Simulation summary

Calculations on Sᵢ migration in TiSi₂ (Cmcm) (on the way S takes a site of Si and pushes that atom out, in the slowest direction, along [010]) with PBEsol + harmonic transition-state theory on rescaled r2SCAN geometries and vibrations (remark: not checked against measurements; an unconverged hop may be higher; most of the impurity would be trapped at vacancies, so a measured diffusivity would be lower) yield a log10 of the diffusivity in m²/s (100 °C) of -25.2, a log10 of the diffusivity in m²/s (400 °C) of -16.9, a log10 of the diffusivity in m²/s (800 °C) of -13.1, an activation energy of diffusion (Arrhenius slope at 400 °C) of 1.37 eV and a log10 of the diffusion prefactor D0 in m²/s (400 °C) of -6.6.

Calculations on B migration by the interstitial mechanism in VSi2 (P6222) (in the fastest direction, along [001]) with PBEsol + harmonic transition-state theory on rescaled r2SCAN geometries and vibrations (remark: not checked against measurements; most of the impurity would be trapped at vacancies, so a measured diffusivity would be lower; reaching this path from the most stable site may cost more) yield a log10 of the diffusivity in m²/s (100 °C) of -36.7, a log10 of the diffusivity in m²/s (400 °C) of -22.9, a log10 of the diffusivity in m²/s (800 °C) of -16.5, an activation energy of diffusion (Arrhenius slope at 400 °C) of 2.30 eV and a log10 of the diffusion prefactor D0 in m²/s (400 °C) of -5.7.

With r2SCAN+rVV10 + harmonic transition-state theory on rescaled r2SCAN geometries and vibrations, we obtain for Cᵢ migration in ZrSi₂ (Cmcm) (in the slowest direction, along [010]) (remark: not checked against measurements; the barrier within one plane is at rougher settings; the barrier for three-dimensional diffusion is at rougher settings; one hop wasn't confirmed by a DFT saddle, so a barrier may be higher; most of the impurity would be trapped at vacancies, so a measured diffusivity would be lower) a log10 of the diffusivity in m²/s (100 °C) of -26.9, a log10 of the diffusivity in m²/s (400 °C) of -17.4, a log10 of the diffusivity in m²/s (800 °C) of -13.0, an activation energy of diffusion (Arrhenius slope at 400 °C) of 1.57 eV and a log10 of the diffusion prefactor D0 in m²/s (400 °C) of -5.7.

With PBEsol + harmonic transition-state theory on rescaled r2SCAN geometries and vibrations, we obtain for an extra B atom in amorphous Ta4N5 (mean over cells, no tunneling) (remark: not checked against measurements; a most stable site has a host atom moved to another place, and a lower one may have been missed; the chain of hops may not join up in DFT; for H in metallic glasses such barriers are mostly above the measured ones; a learned potential made the glass; may be off by several orders of magnitude) a log10 of the diffusivity in m²/s (25 °C) of -54.6, a log10 of the diffusivity in m²/s (100 °C) of -45.0 and a log10 of the diffusivity in m²/s (400 °C) of -27.8.